Calculated properties

r2SCAN+rVV10 gives Cu3Au-type Zr3In a magnetization M of 0.00 Bohr magnetons per atom.
DFT-r2SCAN predicts that rhombohedral Ca3IrO6 in #148 has a density of 4.91 g cm⁻³, an E_hull (compound itself excluded from the hull) of -48 meV atom⁻¹ and a crystal binding energy relative to isolated atoms of 5.41 eV atom⁻¹.
HSE06+D3 predicts that ScSbTe3 in Pnma has a calculated bandgap energy of 1.07 eV.
HSE06, without spin-orbit coupling predicts that wurtzite AlN in P63mc (wavelength: 193, thickness: 2000, diameter: 80, bias: 5, gap: HSE06, bands: semilocal) has a calculated band gap energy E_g of the photodiode material of 5.60 eV.
r2SCAN+rVV10 predicts that the (221) surface plane of tetragonal InPb2Bi in #123 has a surface energy γ of 0.46 J m-2.
DFT-r2SCAN predicts that Cs4Rb2O in I4/mmm has a shear modulus μ of 2 GPa and an elastic modulus of 5 GPa.
a fit to the RPA's screening (on r2SCAN's bands) predicts that tetragonal SiC in #136 has an inverse screening length of 1.42 Å⁻¹.
r2SCAN+rVV10 predicts that monoclinic SbSe in #11 has a volume of 28.7 Å^3/atom.
DFT-r2SCAN gives monoclinic Rb5AlO4 in #14 a magnetization M of 0.00 Bohr magnetons per atom.
r2SCAN+rVV10 predicts that MgCd3Sb4 in Pc has a density of 6.14 g cm⁻³, an E_hull (compound itself excluded from the hull) of 15 meV atom⁻¹ and a crystal binding energy relative to isolated atoms of 2.27 eV atom⁻¹.
DFT-r2SCAN predicts that Rh2O3(II) has a shear modulus μ of 124 GPa and an elastic modulus of 320 GPa.
rev-vdW-DF2 predicts that Ge3AsTe3 in R3m has a density of 6.00 g cm⁻³ and an E_hull (compound itself excluded from the hull) of 22 meV atom⁻¹.
DFT-r2SCAN predicts that tetragonal Ag4AsTe4I in #82 (no spin) has a volume of 31.7 Å^3/atom.
DFT-r2SCAN predicts that rhombohedral CaHf5TiTaCo7Sb8 in #160 has a density of 9.65 g cm⁻³, an E_hull (compound itself excluded from the hull) of 9 meV atom⁻¹, a crystal binding energy relative to isolated atoms of 5.01 eV atom⁻¹ and a N(E_F) of 0.08 per eV per atom.
r2SCAN, intrinsic part, bands filled at 300 K gives hexagonal Pa2PbC in #194 an unconventional spin Hall conductivity (r²SCAN, spin polarisation along the spin flow) of 88 ħ/e S/cm and a spin-Hall conductivity (SHC) at the r²SCAN level of -224 ħ/e S/cm.
DFT-HSE06 gives Gd2Au4O9 in P42/mnm a calculated minimum vertical gap between the valence and conduction bands of 2.42 eV and a calculated band gap including spin-orbit coupling of 2.40 eV.